Simulation summary

VFe5CoPd (P4/mmm, no. 123)
functional: r2SCAN
net magnetization: 0.0 μB per atom

MgGaGeN3 (Cm)
functional: r2SCAN
heat of formation: -0.7 eV/atom

Ba3CoO5 (P4/ncc, no. 130), point defect V_O^{×}, O-rich
functional: r²SCAN+rVV10
formation energy E_f: 2.5 eV

Sc8ZrN9 (I4/mmm, no. 139)
functional: r2SCAN
D_calc: 4.66 g cm⁻³
ΔE vs. competing phases: -4 meV atom⁻¹
cohesion energy: 6.68 eV/atom
density of states at the Fermi level: 0.10 per eV per atom

Y3PuGe3 (C2, no. 5)
functional: r2SCAN
net magnetization: 0.0 μB per atom

EuInCl3 (Cmcm, no. 63)
functional: r²SCAN+rVV10
average volume per atom: 30 A^3/atom

Zn2BeSe3 (Cmc2_1, no. 36)
functional: r2SCAN
B0: 69 GPa

MgNiInRhO6 (R3)
functional: r2SCAN
average volume per atom: 10 A^3/atom

(100)-oriented SrCu2O2 surface (I4_1/amd, no. 141)
functional: r2SCAN
ionisation energy: 3.8 eV

Tl2WO6 (P2_1/c, no. 14)
functional: r2SCAN
net magnetization: 0.0 μB per atom

(10-14)-oriented Sr3LaAl8Th4O24 surface (R32, no. 155)
functional: r²SCAN+U
γ_surf: 1.3 J m⁻²

YCoSi2 (Cmcm), (131) surface
functional: r2SCAN
non-dissociative NH3 adsorption energy with the r2SCAN functional: -1.05 eV